Simulation summary

Formula & Space group & Functional & Absorption cross section per particle volume (C_abs/V) for a small sphere immersed in water, 400 to 700 nm [μm²/μm³] & Absorption cross section per particle volume (C_abs/V) for a small sphere immersed in water, 700 to 1350 nm [μm²/μm³] \\
\hline
AuBa₄Pd₂ & No. 122 & r2SCAN & 25 & 8.3 \\